First-principles data

- tetragonal cobalt nickel silicide CoNiSi4 (P4/mmm, no. 123): PBEsol net moment 0.00 μB/atom
- triclinic Bi2Sb2C3H6Te5Cl2 (P-1, no. 2): rev-vdW-DF2 net moment 0.00 μB/atom
- ZnMnSe2 (I-42d): r2SCAN net moment 0.00 μB/atom
- tetragonal calcium cobalt germanide CaCoGe (P4/nmm, no. 129): r2SCAN net moment 0.00 μB/atom
- rhombohedral Ba4Bi3SiO12 (R-3, no. 148): r2SCAN net moment 0.00 μB/atom
- tetragonal zinc indium oxide Zn3InO4 (I-42m, no. 121): r2SCAN net moment 0.00 μB/atom
- cubic AgInS2 (silver indium disulfide) (Fd-3m, no. 227): HSE06 net moment 0.00 μB/atom
- rhombohedral strontium yttrium nitride Sr2Y2N3 (R-3m, no. 166): r2SCAN net moment 0.00 μB/atom
- tetragonal gold gallium telluride AuGa5Te8 (P-42m, no. 111): r²SCAN+rVV10 net moment 0.00 μB/atom
- cubic La3Ag intermetallic (Pm-3m, no. 221): r²SCAN+rVV10 net moment 0.00 μB/atom
- orthorhombic CrRu intermetallic (Pmma, no. 51): r2SCAN net moment 0.00 μB/atom
- triclinic Ba2SrAg3Cu3Si3Te12 (P1, no. 1): r2SCAN net moment 0.00 μB/atom
- monoclinic rubidium indium antimonide Rb8In27Sb19 (C2, no. 5): r²SCAN+rVV10 net moment 0.00 μB/atom
- Ca2PtAg (Fm-3m): r²SCAN+rVV10 net moment 0.00 μB/atom
- orthorhombic rubidium lithium iodide RbLi2I3 (Pmn21, no. 31): r²SCAN+rVV10 net moment 0.00 μB/atom
- tetragonal molybdenum rhenium silicide Mo3Re2Si3 (I4/m, no. 87): r2SCAN net moment 0.00 μB/atom